{"compound": "orthorhombic La₃B₄", "space_group": "Immm, No. 71", "method": "r²SCAN", "interband ε2 (0.5 eV)": 35, "interband ε2 (0.75 eV)": 26, "interband ε2 (1 eV)": 20, "interband ε2 (1.25 eV)": 16, "interband ε2 (1.5 eV)": 16, "interband ε2 (2 eV)": 10}
{"compound": "orthorhombic SrCa₂Ge₄", "space_group": "Immm, No. 71", "method": "r²SCAN", "interband ε2 (0.5 eV)": 17, "interband ε2 (0.75 eV)": 20, "interband ε2 (1 eV)": 15, "interband ε2 (1.25 eV)": 11, "interband ε2 (1.5 eV)": 9.2, "interband ε2 (2 eV)": 8.6}
{"compound": "La8As4PSe3", "space_group": "R-3m", "method": "r2SCAN+rVV10", "interband ε2 (3 eV)": 6.0, "interband ε2 (5 eV)": 7.7}
{"compound": "tetragonal La₅ZnTe₄", "space_group": "I4/m, No. 87", "method": "r2SCAN+rVV10", "interband ε2 (0.5 eV)": 41, "interband ε2 (0.75 eV)": 40, "interband ε2 (1 eV)": 26, "interband ε2 (1.25 eV)": 14, "interband ε2 (1.5 eV)": 9.7, "interband ε2 (2 eV)": 4.9}
{"compound": "monoclinic Zr₃CoZn", "space_group": "C2/m, No. 12", "method": "r²SCAN", "interband ε2 (3 eV)": 14, "interband ε2 (5 eV)": 8.0}
{"compound": "monoclinic La₄SiTe₂S", "space_group": "P2/m, No. 10", "method": "r2SCAN+rVV10", "interband ε2 (0.5 eV)": 13, "interband ε2 (0.75 eV)": 11, "interband ε2 (1 eV)": 6.2, "interband ε2 (1.25 eV)": 5.1, "interband ε2 (1.5 eV)": 6.5, "interband ε2 (2 eV)": 5.5}
{"compound": "tetragonal Sr₄Sb₂N", "space_group": "I4/mmm, No. 139", "method": "r2SCAN+rVV10", "interband ε2 (3 eV)": 4.6, "interband ε2 (5 eV)": 7.8}
{"compound": "V3PN", "space_group": "Cmcm", "method": "r²SCAN", "interband ε2 (0.5 eV)": 101, "interband ε2 (0.75 eV)": 75, "interband ε2 (1 eV)": 61, "interband ε2 (1.25 eV)": 35, "interband ε2 (1.5 eV)": 33, "interband ε2 (2 eV)": 25}